Simulation summary

Compound; Space group; System; Method; Remark; Result
monoclinic HfO2(001)/amorphous SiO2 stack; -; "O atom (bonded to 2 Si at 1.61 Å with an angle of 158°; 2.6 Å from the defect's centre; 2.7 Å into the amorphous SiO2 from the interface) at interstitial H (charge -1; 3.1 Å into the amorphous SiO2 from the interface) in a stack"; HSE; one small model of the interface; ground-state intrinsic atomic orbital (IAO) charge on the oxygen atom -0.93 e
monoclinic gallium oxide; -; Al_Ga-Hf_Ga complex, charge state +1, at the Ga site coordinated by 6 O at 1.94–2.07 Å; r²SCAN; such values missed their lab check; "initial-state O 1s core-level binding energy shift relative to the pristine crystal for an atom 3.3 Å from the defect center 0.22 eV; initial-state ΔEB(O 1s), defective minus perfect crystal, for a single atom 3.4 Å from the defect centre (lower signed value of 2 site types there) 0.43 eV; initial-state ΔEB(O 1s) w.r.t. perfect crystal (one atom at r = 3.4 Å from defect center, higher-valued of 2 site types at this r) 0.65 eV; initial-state O 1s core-level binding energy shift relative to the pristine crystal for an atom 3.7 Å from the defect center 0.50 eV"
triniobium aluminide (Nb3Al); Pm-3n; freestanding 0.63-nm-diameter nanowire oriented along the [111] direction, 16 atoms/cell, cell formula Al4Nb12; PBEsol + non-self-consistent spin-orbit coupling on rescaled r2SCAN geometries; "partly reconstructed from the ideal cut; functionals differ widely on its moments; its moments gain little, and may vanish with more k-points"; broadened density of states at the Fermi level (EF in the band gap) 0.391 states/(eV atom)
In grain-boundary diffusion in fcc Rh along the Σ5 (310)[001] symmetric tilt boundary; -; -; RPBE; the same calculation in r2SCAN missed its lab check; E_seg relative to the most stable bulk Rh site (negative = bound) -0.68 eV
GaN with dual cation substitution by Li (12.5%) and Hf (25%) in the layered-hexagonal (h-BN-type) phase, layers held planar; -; zero external stress, random alloy modelled by one Ga30Hf12Li6N48 SQS; GGA-PBEsol; not checked against measurements; "unit-cell parameter a 3.451 angstrom; c-axis lattice constant 4.573 angstrom"
m-zirconia; -; Mg_Zr-N_O complex, charge-state-specific ground-state geometry; HSE; "the supercell may bias an open shell's anisotropy; not checked against measurements"; "slope of the defect formation energy versus biaxial strain in the (001) plane (tensile positive) for charge state 0 0 meV/%; dE_f/dε (uniaxial stress ∥ [100], tensile ε > 0, q = 0) -34 meV/%"
O atom transfer from adsorbed MoOBr4 to the Si-terminated Mo5Si3(110) surface, leaving MoBr4*; -; -; r2SCAN+rVV10//rev-vdW-DF2; "the same calculation in rev-vdW-DF2 missed its lab check; the barrier may be far too high, as the path may not begin at the reactant's lowest pose"; "activation barrier relative to the adsorbed reactant 0.63 eV; transition-state energy relative to the gas-phase reactant -3.59 eV"
single Au adatom at a close-packed step of Ir(100); -; -; RPBE; the same calculation in r2SCAN+rVV10 missed its lab check on metal adatoms; adsorption energy at the step foot, relative to the free atom (negative = bound) -3.008 eV